Within r2SCAN on r2SCAN+rVV10 geometries, a free-standing HfO2 slab (parent phase: polar orthorhombic Pca21, orientation: (111), cation layers: 3) (polar axis c, with 4 H2O taken up on each face per 45 Å² cell) (remark: the same calculation in r2SCAN+rVV10 missed its lab check; includes the effect of the field from its faces' net charge) is found to have an adsorption energy per H2O relative to the bare film (negative if favorable) of -1.188 eV.

a free-standing Hf0.5Zr0.5O2 slab (parent phase: polar orthorhombic Pca21, orientation: (111), cation layers: 8) (polar axis c, Hf and Zr in alternate planes, with 4 H2O taken up on each face per 45 Å² cell) was studied in PBEsol on r2SCAN+rVV10 geometries (remark: the same calculation in r2SCAN+rVV10 missed its lab check; includes the effect of the field from its faces' net charge), where its adsorption energy per H2O relative to the bare film (negative if favorable) equals -1.155 eV.

Within r2SCAN on r2SCAN+rVV10 geometries, a free-standing ZrO2 slab (parent phase: polar orthorhombic Pca21, orientation: (011), cation layers: 8) (polar axis c, 1×2 cell, with 1 × (F⁻ added on the positive face and O replaced by F on the negative face) per 76 Å² cell) (remark: not checked against measurements; includes the effect of the field from its faces' net charge; it may have no barrier to the lower form; rough, as the bare film leaves this phase; only metastable) is found to have an energy of reaction of HF with the clean slab to give surface charges and H2O, per charge pair (negative if downhill) of -0.571 eV.